Calculated properties

formula; method; energy change from the start [eV]
HfO2: monoclinic HfO2 with 2 N and 1 O added, structure 61abc1; PBEsol; -4.07
Si: the Si(001) surface with 1 Br, 1 Cl and 2 H added, structure cc0c62; PBEsol; -2.10
SiC: 4H-SiC with 1 Al and 2 C added, and 2 Si removed, in charge state −1, structure e191fc; DFT-r2SCAN; -5.26
SiO2: α-quartz with 1 N and 1 O added, in charge state −2, structure 25f4a2; DFT-r2SCAN; -0.68